Calculated properties

Formula; Case; Theory; Remark; Result
clean TiN(100) surface; "C atom (bonded to 2 H and 2 C; one of 2 alike) of intact adsorbed BuOH, coverage = 0.86/nm2"; RPBE ΔSCF on r2SCAN+rVV10 geometries; "not checked against measurements; the hole is probably overscreened in this small cell"; core-level C 1s binding-energy shift (relative to C bonded to 2 H and 2 C in gaseous BuOH, 1.52 and 1.52 Å from its heavy neighbours, after adding the adsorbate-free surface's work function) -1.34 eV
SiO₂/4H-SiC stack with (0001) and (000-1) interfaces (model 3); "C atom (bonded to 4 Si at 1.90 to 1.96 Å; 1.9 Å from the defect's centre; 1.2 Å into the 4H-SiC from the interface at the Si face (0001) of 4H-SiC) at a Si dangling bond (backed by three C) (charge 0; spin moment 1 μB; 0.7 Å into the 4H-SiC from the interface at the Si face (0001) of 4H-SiC) in a stack"; r2SCAN ΔSCF on HSE06 geometries; "atoms' shifts narrowly missed their lab check; one small model of the interface; the mean of any spin-split line"; C 1s core-level shift relative to the same atom in the defect-free structure 0.03 eV
SiO₂(101) (α-cristobalite, OSiMe3: 2.4 nm⁻², OH: 2.4 nm⁻²); "C atom (in a molecule with no bond to the surface; bonded to 3 H and C) of intact adsorbed acetic acid, coverage = 0.61/nm2"; r2SCAN ΔSCF on r2SCAN+rVV10 geometries; "not checked against measurements; one of several forms of this termination; at best metastable, as a reacted form is lower"; "chemical shift ΔEb of the carbon 1s binding energy relative to carbon bonded to 3 hydrogen atoms and to carbon in AcOH vapour -0.99 eV; C 1s chemical shift in the initial-state approximation, referenced to carbon bonded to 3 H and one C in the free AcOH molecule -0.03 eV; C 1s final-state shift vs. C with 3 H and one C as nearest neighbors in AcOH vapor -0.96 eV"
clean Si-Co-Si trilayer-terminated CoSi₂(111); "C atom (bonded to 3 H and N; one of 4 alike) of intact adsorbed Zr(NEtMe)4, coverage = 0.91/nm2"; PBEsol ΔSCF on r2SCAN+rVV10 geometries; not checked against measurements; core-level C 1s binding-energy shift (relative to C bonded to 3 H and N in gaseous Zr(NEtMe)4, after adding the adsorbate-free surface's work function) -0.28 eV
bare Si(100) in the p(2×2) buckled-dimer reconstruction; C atom (bonded to 3 H and S) of intact adsorbed MeSH, coverage = 0.85/nm2; HSE06 ΔSCF on r2SCAN+rVV10 geometries; "not checked against measurements; at best metastable, as a reacted form is lower; less sure, as electrons probably drifted into a level that the hole pulls down"; core-level C 1s binding-energy shift (relative to C bonded to 3 H and S in gaseous MeSH) -0.79 eV
pristine Ru(0001); "C atom (in C14H17Ru; bonded to 3 C and Ru; C-C 1.43 to 1.50 Å, C-Ru 2.17 Å) of the adsorbed product of the step Ru(EtCp)2 → C14H17Ru* + H* (Ru(EtCp)2 dissociates at a C-H bond of an ethyl's CH3), coverage = 0.99/nm2"; RPBE ΔSCF on r2SCAN+rVV10 geometries; "not checked against measurements; the product may have lower forms; the hole is probably overscreened in this small cell; a charge-transfer final state, so the main line may lie higher"; core-level C 1s binding-energy shift (relative to C bonded to 3 C and Ru in gaseous Ru(EtCp)2, after adding the adsorbate-free surface's work function) 0.40 eV
pristine Ir(111); "C atom (bonded to 2 F and C, and to Ir of the surface; one of 2 alike) of intact adsorbed hexafluorobutadiene, coverage = 0.98/nm2"; RPBE ΔSCF on r2SCAN+rVV10 geometries; not checked against measurements; C 1s core-level shift (CLS) referenced to C with 2 F and one C as neighbors in the free C₄F₆ molecule, with the surface's pre-adsorption work function added -3.19 eV
pristine Co(0001); "C atom (in C3H7ClSi; bonded to 2 H, C and Si) of reacted Si(nPr)Cl3 (split into C3H7ClSi (on Co) and 2 × Cl (on Co)), coverage = 1.19/nm2"; RPBE ΔSCF on r2SCAN+rVV10 geometries; "not checked against measurements; other products may be lower"; core-level C 1s binding-energy shift (relative to C bonded to 2 H, C and Si in gaseous Si(nPr)Cl3, after adding the adsorbate-free surface's work function) -1.86 eV
hydroxylated w-ZnO(0001) with a bridging OH coverage of 5.6 nm⁻²; "C atom (in C2H3O2; bonded to 3 H and C) of reacted acetic acid (split into C2H3O2 (on Zn) and H (on O)), coverage = 0.92/nm2"; r2SCAN ΔSCF on r2SCAN+rVV10 geometries; "not checked against measurements; the slab has an unscreened polarization field; other products may be lower"; "chemical shift ΔEb of the carbon 1s binding energy relative to carbon bonded to 3 hydrogen atoms and to carbon in AcOH vapour -2.54 eV; C 1s chemical shift in the initial-state approximation, referenced to carbon bonded to 3 H and one C in the free AcOH molecule -1.27 eV; C 1s final-state shift vs. C with 3 H and one C as nearest neighbors in AcOH vapor -1.27 eV"
4H-silicon carbide; V_C–Al_Si, 4H polytype, charge +1, on the C site with 4 Si at 1.89 Å and the Si site with 4 C at 1.88 to 1.89 Å, atom: C with 3 Si at 1.84 to 1.88 Å and 1 Al at 1.93 Å, 1.9 Å from the defect; PBEsol ΔSCF on r2SCAN geometries; such values missed their lab check; "carbon 1s core-electron binding energy minus its value at the same site in the defect-free lattice -0.14 eV; C 1s binding energy minus its site-averaged value in the defect-free lattice -0.16 eV"
a-HfO₂ with OH coverage of 6.7 nm⁻²; "C atom (bonded to 2 H, N and C; one of 2 alike) of intact adsorbed trimethyl(pyrrolidino)silane, coverage = 0.84/nm2"; r2SCAN ΔSCF on r2SCAN+rVV10 geometries; "not checked against measurements; one small patch, and a learned potential made the glass"; "core-level C 1s binding-energy shift (relative to C bonded to 2 H, N and C in gaseous SiMe3(NC4H8)) -1.11 eV; initial-state part of the C 1s shift (relative to C bonded to 2 H, N and C in gaseous SiMe3(NC4H8)) 0.11 eV; final-state (screening) part of the C 1s shift (relative to C bonded to 2 H, N and C in gaseous SiMe3(NC4H8)) -1.22 eV"
hydroxyl-covered anatase TiO₂(001) with a terminal OH density of 4.7 × 10¹⁴ cm⁻²; "C atom (in C9H21O6Ti; bonded to 2 O and 2 C) of the adsorbed product of the step O-Ti(OiPr)3* + O3 → O-Ti(OiPr)2(OCMe2-OOOH)* (earlier: Ti(OiPr)4 binds at O-H and loses OiPr as iPrOH), coverage = 0.78/nm2"; HSE06 ΔSCF on r2SCAN+rVV10 geometries; "not checked against measurements; the real surface's full reconstruction is left out; the product may have lower forms"; core-level C 1s binding-energy shift (relative to C bonded to H, O and 2 C in gaseous Ti(OiPr)4) 1.33 eV
pristine W(110); "C atom (in C2H6N; bonded to 3 H and N; one of 4 alike) of reacted Sn(NMe2)4 (split into C4H12N2Sn (on W) and 2 × C2H6N (on W)), coverage = 0.88/nm2"; RPBE ΔSCF on r2SCAN+rVV10 geometries; "not checked against measurements; other products may be lower"; C 1s BE shift vs. C bonded to 3 H and N in Sn(NMe2)4(g) (WF of adsorbate-free surface added) -0.84 eV
corundum (aluminium oxide); Hᵢ–C_O, charge +3, atom: C with 1 H at 1.06 Å, 2 O at 1.47 to 1.51 Å and 2 Al at 2.14 to 2.25 Å, part of the defect; HSE06 ΔSCF on r2SCAN geometries; such values missed their lab check; C 1s XPS chemical shift vs. C on the Al site (q = +1) -3.58 eV
a-InGaZnO₄ with OH coverage of 6.9 nm⁻²; "C atom (bonded to 3 H and N; one of 2 alike) of intact adsorbed SiH3(NMe2), coverage = 0.86/nm2"; HSE06 ΔSCF on r2SCAN+rVV10 geometries; "not checked against measurements; one small patch, and a learned potential made the glass; the surface is metastable, as it has a lower form; partly dissociated, with a bond stretched by over 18%"; core-level C 1s binding-energy shift (relative to C bonded to 3 H and N in gaseous SiH3(NMe2)) -0.99 eV
bare C54-TiSi2(001); "C atom (in C4F5; bonded to F and 2 C) of reacted octafluorocyclobutane (split into F (on Ti), C4F5 (on Ti) and 2 × F (on Si and Ti)), coverage 0.64 per nm²"; r2SCAN ΔSCF on r2SCAN+rVV10 geometries; "not checked against measurements; the thin slab distorts; the surface is metastable, as it has a lower form; other products may be lower"; "core-level C 1s binding-energy shift (relative to C bonded to 2 F and 2 C in gaseous C4F8, after adding the adsorbate-free surface's work function) -7.38 eV; initial-state part of the C 1s shift (relative to C bonded to 2 F and 2 C in gaseous C4F8, after adding the adsorbate-free surface's work function) -4.05 eV; final-state (screening) part of the C 1s shift (relative to C bonded to 2 F and 2 C in gaseous C4F8, after adding the adsorbate-free surface's work function) -3.33 eV"